Crystal & Symmetry & Case & Theory & Remark & Substitution energy [eV] \\
\hline
ordered Cd0.8Zn0.2S & I-4 & As incorporated on the S sublattice (next to 4 Cd), 1/15 substitution & optPBE-vdW & - & 2.55 \\
Br6Cs2IrLi & P-3m1 & Cl incorporated on the Br sublattice, 1/18 substitution & PET-OMat-S (machine-learned potential) & - & -0.44 \\
Ag2BBaSe4 & I-42m & C incorporated on the B sublattice, 1/4 substitution & HSE06 hybrid DFT & - & 2.25 \\
Cd5Se3Te2 & Cm & P substituting for Te (site 1 of 2), 1 in 6 & HSE06 hybrid DFT & doubtful: it includes the strain energy of another functional's geometry & 1.91 \\
Cd7HgSe7Te & P3m1 & Li substituting for Cd (site 1 of 7), 1 in 21 & PET-OMat-S (machine-learned potential) & - & -0.48 \\
ordered In0.25Ga0.75As0.25Sb0.75 & Pm & Te incorporated on the Sb sublattice (site 2 of 3), 1/12 substitution & DFT-LDA & doubtful: it includes the strain energy of another functional's geometry & -0.06 \\
AlAu2Zr3 & Fd-3m & Mo incorporated on the Zr sublattice, 1/12 substitution & r²SCAN+D3(BJ)-ATM & - & 1.34 \\
Ga2AlAs2Sb & P3m1 & Te substituting for As (site 1 of 4), 1 in 12 & r²SCAN+SOC & doubtful & 0.83 \\
Ru12Si7Zr2 & P-6 & Na incorporated on the Zr sublattice (18-fold site), 1/4 substitution & SevenNet-l3i5 (machine-learned potential) & - & 2.39 \\
Ga6Rh4Y & P-6m2 & Co incorporated on the Rh sublattice (10-fold site), 1/12 substitution & DFT (PBEsol) & - & 0.91 \\
GeHfTa & I4/mmm & Zn incorporated on the Ge sublattice, 1/10 substitution & MACE-MPA-0 (machine-learned potential) & - & 1.43 \\
CoRhRu & P3m1 & Pd incorporated on the Rh sublattice, 1/9 substitution & BEEF-vdW & doubtful: it includes the strain energy of another functional's geometry & 0.28 \\